DFT results

At the RPBE on rescaled r2SCAN geometries level, a free-standing 1.63 nm diameter [110] nanowire of CoSi2 (space group Fm-3m) (63 atoms per repeat, as Co21Si42) (remark: not checked against measurements) shows an excess energy with respect to bulk at 0 K of 0.311 eV atom⁻¹ and an excess energy normalized by the nominal surface area at 0 K of 1.58 J m⁻². According to HSE06 on r2SCAN geometries, a Ga atom (neighbours O at 1.85, 1.90, 1.91, 1.98 and 2.13 Å; nearest metal Ga at 2.91 Å; 5.05 Å from the defect) at an O vacancy holding one H (charge 0; as H on metal; the missing O was bonded to 1 In and 3 Ga; nearest metals Ga at 1.9 Å, Ga at 2.1 Å, In at 2.3 Å, Ga at 2.3 Å and In at 3.5 Å) in amorphous indium gallium oxide with an atomic In:Ga ratio of 1:5 (remark: a learned potential made the glass; it may ionize in a larger cell; this form is never the stable one in HSE06) has a s-projected atomic spin population (PAW sphere) of 0.006 electrons, a p-electron spin moment of the atom within its PAW sphere of 0.006 electrons and a nd↑ − nd↓ in the atom's PAW sphere of 0.001 electrons. At the r2SCAN meta-GGA level, the complex formed by interstitial O and interstitial F in Ge (+1 charge state, lattice parameters fixed at experimental values) (remark: such values missed their lab check; one k-point can split like atoms by about 0.3 eV) shows an initial-state chemical shift of the Ge 2p binding energy with respect to the defect-free host, averaged over 3 atoms located 4.1 Å from the center of the defect of 0.28 eV, a germanium 2p initial-state chemical shift in binding energy, referenced to the perfect lattice and averaged over the 2 atoms in the lower-valued of 2 distinct sets lying 4.2 Å from the centre of the defect of 0.05 eV, a Ge 2p BE(defective) − BE(pristine), initial state only, single atom, higher-valued of 2 kinds of site at 4.2 Å from the defect centre of 0.27 eV and an initial-state chemical shift of the Ge 2p binding energy with respect to the defect-free host, averaged over 2 atoms located 4.4 Å from the center of the defect of 0.24 eV. According to r2SCAN+rVV10, one Ne atom in amorphous Si46N32C26H28 (SiCN:H, [H] = 21 at.%) (one cell's bottleneck, ring composition 6 Si, 3 C, 3 N, center 1.47 Å from the nearest unperturbed host atom, shortest guest–host distance 1.87 Å (Ne–H)) (remark: the glass is a bond-switching model) has a jump length across the barrier of 2.8 angstrom, a greatest start-to-end displacement of an atom of the glass matrix in the activated hop of 0.6 angstrom, a migration energy Em for that individual jump from its shallower side, computed with coarser settings of 0.67 eV and an energy barrier for that single jump from its lower-energy side at coarser settings of 0.81 eV. According to DD-PBE0, a substitutional nitrogen impurity (N_O) in amorphous InGaZnO4 prepared by melt quenching at 270 K/ps (at an O site with original Ga–O bonds of 1.83 and 1.99 Å and In–O bonds of 2.21 and 2.45 Å) (remark: a learned potential made the glass; not checked against measurements, and a related check on crystals missed; one site in one model; may include the glass's own relaxation) has a (+/−) transition level below the conduction band of 1.48 eV and a (+/−) transition level above the valence band of 1.81 eV. At the HSE06 on r2SCAN+rVV10 geometries level, Sc substituting for Al at the 180° domain wall on (21-30) in wurtzite AlN (kinked IDB* (one kink per 2½ cells) advancing by kink motion, +4% biaxial strain in the plane normal to the polar axis, defect charge 0, wall area per defect 83 Å²) (remark: not checked against measurements) shows an easier-direction activation barrier for a domain-wall step across the defect of 0.502 eV, a barrier to the wall stepping through the defect in the less favourable direction of 0.508 eV, an Ea for domain-wall motion past the defect (overall, easy direction) of 0.810 eV, a highest overall energy barrier for domain-wall motion past the defect in the harder direction of 0.851 eV and a barrier to domain-wall motion in the defect-free reference, same wall area of 0.654 eV. According to r2SCAN-D4//ωB97X-D3(BJ), the gas-phase ion-pair formation e⁻ + BH2(OEt) → BH2⁻ + OEt⁺ (rearranged) + e⁻ (remark: not checked against measurements; a ground state's spin is unsure) has a thermodynamic threshold (T = 0 K) of 11.61 eV. According to B2GP-PLYP-D3(BJ)//ωB97X-D3(BJ), the gas-phase dissociative electron attachment e⁻ + RhOBr → RhBr + O⁻ (remark: not checked against measurements) has a thermodynamic threshold (T = 0 K) of 2.66 eV. According to rev-vdW-DF2, solid Al(C7H13N2)(Me)2 (C7H13N2 has SMILES CN=C(C)C=C(C)[N-]C) (molecular crystal, space group Pmmn, 2 formula units per primitive cell) (remark: this method missed its lab check on differences between like compounds; this functional's sublimation energies depend on the pseudopotentials) has a static-lattice sublimation energy of 105.6 kJ/mol, an enthalpy of sublimation at 298 K of 100.5 kJ/mol, a static sublimation energy without molecular relaxation of 107.1 kJ/mol and a negative of the intramolecular strain energy in the crystal of -1.5 kJ/mol. According to optB88-vdW//rev-vdW-DF2, NO on Mo/N-terminated β-Mo2N(001) (remark: the same calculation in rev-vdW-DF2 missed its lab check on binding energies) has an adsorption free energy in the harmonic approximation at 200 °C and 10 Pa of -2.47 eV, an adsorption free energy in the harmonic approximation at 300 °C and 10 Pa of -2.20 eV and an adsorption free energy in the harmonic approximation at 400 °C and 10 Pa of -1.94 eV. According to ωB97M-V//r2SCAN+rVV10, the etch reaction ZrF4(s) + 2 PMe3(g) → ZrF4(PMe3)2(g) of solid ZrF4 (space group C2/c) (remark: only r2SCAN+rVV10 has a lab check's verdict) has an overall energy of reaction per atom etched of 1.05 eV. At the r2SCAN meta-GGA level, a Zn atom (neighbours O at 1.88, 1.96 and 1.97 Å; H at 1.68 Å; nearest metal Zn at 2.88 Å; 1.68 Å from the defect) at an O vacancy holding two H (charge 0; as two H on metals; the missing O was bonded to 3 In; nearest metals In at 2.0 Å, In at 2.2 Å, In at 2.5 Å, Zn at 2.6 Å and In at 3.6 Å) in amorphous In-Ga-Zn-O (In:Ga:Zn = 3:1:1) (remark: not checked against measurements; a learned potential made the glass; with the core hole its sign may differ) shows an initial-state Zn 1s binding energy relative to the average for zinc in the defect-free film of 0.11 eV and a Zn 1s binding energy shift without final-state effects, relative to the same atom in the absence of the defect of 0.29 eV. At the B2GP-PLYP-D3(BJ)//ωB97X-D3(BJ) level, the gas-phase ion-pair formation e⁻ + MoO2Cl2(py) → MoO2Cl2⁻ + pyridine⁺ + e⁻ (py: pyridine) (remark: not checked against measurements) shows a thermodynamic threshold (T = 0 K) of 7.63 eV. According to DLPNO-CCSD(T)/CBS//B3LYP-D4 plus ωB97M-V/SMD solvation, aqueous-phase Si–Cl bond cleavage by H2O in a Si(SiH3)3–Cl cluster representing silicon after halogen etching (neat H₂O, associative path, 3 added explicit H₂O) (remark: this method missed its lab check) has a ΔG‡(25 °C, largest rise from reactants or any earlier minimum) of 39.2 kJ/mol and a common logarithm of the transition-state theory (TST) rate per bond per second in pure water at 25 °C of 5.9. At the scalar-relativistic ωB97M-V level, the H + Te system (two neutral atoms in free space) (lowest state found, E(AB) − E(A) − E(B)) (remark: not checked against measurements) shows an interatomic potential energy U(r) at r = 0.05 Å of 9689.3 eV, an interatomic potential energy U(r) at r = 0.07 Å of 6046.8 eV, an interatomic potential energy U(r) at r = 0.1 Å of 3509.3 eV, an interatomic potential energy U(r) at r = 0.125 Å of 2427.1 eV, an interatomic potential energy U(r) at r = 0.15 Å of 1772.3 eV and an interatomic potential energy U(r) at r = 0.2 Å of 1058.8 eV. At the optB86b-vdW on r2SCAN geometries level, Ni on Ta's site in Ta2C (space group P-3m1) (rich limits set by the pure elements or spontaneous vacancies, ignoring other compounds) (remark: not checked against measurements) shows a dissolution energy of Ni from bulk Ni (Ta-rich) of 2.73 eV and a dissolution energy of Ni from bulk Ni (C-rich) of 1.73 eV. At the LAK ΔSCF on r2SCAN geometries level, the O atom (of those within 4 Å) whose 1s level changes most at an O vacancy holding one H (charge +1) in amorphous In2O3 (remark: not checked against measurements; a learned potential made the glass; without the cell's charged background, about 0.2 eV higher per unit of positive charge; some sites include a lasting rearrangement of the glass) shows a site-averaged O 1s CLS (12 sites, site BE minus mean O BE in the defect-free film) of 0.06 eV, an O 1s core-level shift (CLS) from the mean O 1s BE of the defect-free film, minimum across 12 sites of -0.40 eV, a shift in O 1s core-electron binding energy (ΔCEBE) from the O average of the film without defects, maximum of 12 sites of 0.58 eV, a ΔEB(O 1s) relative to the O average in the defect-free film (mean of the 7 sites coordinated to 3 In) of -0.08 eV and a ΔEB(O 1s) relative to the O average in the defect-free film (mean of the 5 sites coordinated to 4 In) of 0.26 eV. According to HSE06 hybrid DFT, an O vacancy near the interface of Al2O3 on GaN(0001) (3.8 Å into the amorphous Al2O3 from interface 2, the N face, (000-1), of GaN against Al2O3, at a site bonded to 4 Al) (remark: one site in one model; one charge is only metastable; the glass itself may hold the carrier; not converged with the cell's size; a lower structure may be missing; this method missed its lab check; includes rebonding) has a defect transition level above the valence band of GaN for charge +1 → +2, without lattice relaxation after the transition of 1.69 eV, a Franck-Condon relaxation energy in charge state +2 after the vertical transition from +1 of 1.90 eV and a mass-weighted structural difference between the equilibrium geometries in charge states +2 and +1 of 6.3 amu^½ Å. According to LAK + Boltzmann transport, Pd/Si-terminated Fe2P-type Pd2Si(0001) with one adsorbed Cl atom per cell (cut with its top layer 1.75 Å above the next (Pd/Si) layer, termination variant 1, 145 Å² surface cell) (remark: the same calculation in r2SCAN missed its lab check on pure metals) has a surface diffuseness 1 − p (0 = fully specular) of 0.282, a resistivity size-effect coefficient per surface, Δρ × t, thick-film limit of 13.57 μΩ cm nm, a diffuse scattering cross-section per defect, σ_diff of 32.5 Å² and a rise in ρd above the clean-surface value, normalised to one defect per nm² of 15.62 μΩ cm nm. According to PBE0-D3(BJ)//ωB97X-D3(BJ), the gas-phase ion-pair formation e⁻ + RhH2Cl → RhHCl⁺ (rearranged) + H⁻ + e⁻ (remark: not checked against measurements; a species has a lower, rearranged form) has a thermodynamic threshold (T = 0 K) of 10.04 eV. At the r2SCAN+rVV10 level, the reaction [C2H6N]* + HfCl4 → Cl* + [C2H6N]HfCl3 at a full inhibitor layer of tris(dimethylamino)(methyl)silane (bound by SiMe(NMe2)3 → SiC5H15N2* + C2H6N*; 1.3 per nm²) on W (110), bare (1.48 nm² surface unit cell) (remark: an unconfirmed saddle) shows a TS bond length of the reacting Hf–N pair of 3.10 angstrom, a TS bond length of the reacting Hf–Cl pair of 2.48 angstrom and a TS bond length of the reacting Cl–W pair of 3.09 angstrom. At the RPBE-D3//r2SCAN+rVV10 level, AlMe3 adsorbed on bare monoclinic HfO2(001) (coverage 0.95 per nm², reacted: split into AlC2H6 (on Hf and O) and CH3 (on Hf), 1 Al-C bond opened) (remark: not checked against measurements; counts from the monomer, though the vapour can be largely dimers; the surface is metastable, as it has a lower form; other products may be lower) shows an E_ads for reactive adsorption from the gas phase (negative if exothermic) of -2.86 eV. According to B2GP-PLYP-D3(BJ)//ωB97X-D3(BJ), the gas-phase dissociation InMe(OSiH3) → In(OSiH3) + CH3 (remark: not checked against measurements) has a BDE at 0 K of 0.44 eV. According to DFT (PBEsol), the band of the symmetric C-H stretch of CH3 bonded to N (3 modes per cell) at the reacting site after the step Si-H* + Hf(NEtMe)4 → Si-Hf(NEtMe)3* + HNEtMe on Si(111) with a full monolayer of H in on-top sites (1.2 nm² supercell) (remark: the product may have lower forms) has an intensity-weighted ⟨ν̃_harm⟩ of 2855 cm-1. At the DLPNO-CCSD(T)/CBS//B3LYP-D4 plus ωB97M-V/SMD solvation level, the aqueous cleavage of the Si-O bond of SiH3-OH by HF (3 further explicit waters, etchant at 1 mol/L, associative path) (remark: this method missed its lab check; no saddle was found, so a constrained structure stands in for it) shows a Gibbs free energy change from the isolated reactants to transition state 3 (silicon–oxygen bond scission) at 25 °C of 9.0 kJ/mol. According to RPBE//PBE0-D3(BJ), the gas-phase reaction Rh(MeCp)(chd) → Rh(cyclo[CH2CHCHCHCHCH])(MeCp) + H (chd: 1,3-cyclohexadiene) (remark: not checked against measurements) has a 298 K enthalpy of reaction of 315.0 kJ/mol. At the HISS level, interstitial H in amorphous In-Ga-Zn oxide (In:Ga:Zn = 2:1:1) (remark: a learned potential made the glass; not checked against measurements; some of its traps are shallow in r2SCAN, and may ionise in a larger cell) shows a σ over samples of E(+1/-1), each charge state at its most stable site of 0.22 eV. At the r2SCAN + T-matrix and Boltzmann transport level, a Sb-on-Ga substitution in monoclinic Ga2O3 (octahedral Ga site, +2 charge state, free-carrier scattering neglected, defect concentration 1×10²⁰ cm⁻³) (remark: this method missed its lab check on dopants that give free carriers; the defect's scattering is probably a little low) shows an average defect scattering rate of 1.5 THz phonons from the force-constant difference alone of 0.67 ns⁻¹, an average defect scattering rate of 2 THz phonons from the force-constant difference alone of 3.7 ns⁻¹, an average defect scattering rate of 3 THz phonons from the force-constant difference alone of 18 ns⁻¹, an average defect scattering rate of 4 THz phonons from the force-constant difference alone of 47 ns⁻¹ and an average defect scattering rate of 6 THz phonons from the force-constant difference alone of 58 ns⁻¹. According to ωB97M-V/SMD//B3LYP-D4, the aqueous cleavage of the Si-O bond of Si(OH)2-O in the ring Si(OH)2O(Si(OH)2O) (a cluster model of strained SiO2) by water (3 further explicit waters, in pure water, associative path) (remark: this method missed its lab check) has an electronic energy of the reactant complex relative to the isolated reactants of -61.8 kJ/mol, an Eel(TS1, Si-O formation) − Eel(separated reactants) of -40.3 kJ/mol, an Eel(INT1, adduct) − Eel(separated reactants) of -60.5 kJ/mol, an electronic energy of the hydrogen-transfer transition state (TS2) referenced to the infinitely separated reactants of -46.5 kJ/mol, a relative electronic energy of the second intermediate (adduct, separated reactants set to zero) of -44.1 kJ/mol and a ΔEel(TS3, Si–O cleavage + H transfer) vs. separated reactants of -42.6 kJ/mol. According to ωB97X-D3(BJ), gaseous WO(OMe)⁻ (triplet, anion of: methoxooxotungsten) (remark: a ground state's spin is unsure) has a zero-point energy of 1.178 eV, a lowest harmonic frequency of 8 cm-1 and a highest vibrational frequency in the harmonic approximation of 3034 cm-1. At the r2SCAN meta-GGA level, a Si dangling bond (three C back bonds) near the interface of SiO2 with the polar faces of 4H-SiC (0.8 Å into the 4H-SiC from interface 1, the Si face, (0001), of 4H-SiC against SiO2, total charge -1, reaction: Si-H → H in one of that atom's back bonds) (remark: one path at one site in one model; the bonds that change differ from those named; only H's modes are counted; the same calculation in HSE06 missed its lab check) shows a ΔE_ZPE‡ (forward, H) of -0.075 eV, a ZPE correction to the forward barrier (D) of -0.053 eV, a zero-point vibrational energy correction to the reverse activation barrier, ordinary hydrogen (¹H) of -0.086 eV, a zero-point shift of the backward barrier, ²H of -0.061 eV, a ΔZPE of reaction for H of 0.011 eV and a ΔE_ZPE (reaction, D) of 0.007 eV. At the r2SCAN-D4//PBE0-D3(BJ) level, gaseous WCl shows an energy of the broken-symmetry quartet relative to the sextet of 69.4 kJ/mol.